1. AlMe2(OiPr) adsorbed on aminated monoclinic HfO2(001), with 3.8 bridging NH2 and 3.8 bridging OH per nm², molecularly adsorbed at 0.95 per nm²: r2SCAN+rVV10 (remark: the surface is metastable, as it has a lower form) deformation energy of the surface 0.67 eV, molecular deformation energy on adsorption 1.01 eV, E_int between the deformed adsorbate and surface -4.13 eV, dispersion component of the adsorption energy from the nonlocal correlation functional -0.63 eV
2. α-cristobalite SiO2(101) with a single-silanol density of 4.9 nm⁻², band of the skeletal bend at CH bonded to two C and Ir (mixed with the skeletal bend at Ir bonded to four C and two O; the higher in wavenumber of 2 such; one mode per cell) at the reacting site after the step O-H* + Ir(EtCp)(cod) → O-Ir(cod)* + EtCpH (cod = 1,5-cyclooctadiene), cell area 1.6 nm²: DFT-PBEsol (remark: not checked against measurements; another conformer than in r2SCAN+rVV10; the product may have lower forms) surface-normal component of the infrared intensity per cell 9.7 km/mol